Computed values

- Cp/Ir(211), 1.09 nm² cell: rev-vdW-DF2 (remark: not checked against measurements) mean reaction energy per adsorbate for forming the adlayer from CH4(g) and H2(g), at 0.9 nm⁻² 3.14 eV, mean reaction energy per adsorbate for forming the adlayer from CH4(g) and H2(g), at 1.8 nm⁻² 3.26 eV, mean reaction energy per adsorbate for forming the adlayer from CH4(g) and H2(g), at 2.7 nm⁻² 3.52 eV, mean reaction energy per adsorbate for forming the adlayer from CH4(g) and H2(g), at 3.7 nm⁻² 4.10 eV
- gaseous methyltrioxorhenium (ReO3Me), C atom (bonded to 3 H and Re), isolated molecule: PBEsol ΔSCF on r2SCAN+rVV10 geometries (remark: its lab check passed, but lacked some of these elements) E_B(C 1s) (E_vac = 0, calibrated to one experimental line) 291.58 eV, XPS chemical shift of C 1s vs. C bonded to 4 H in CH4(g) 0.74 eV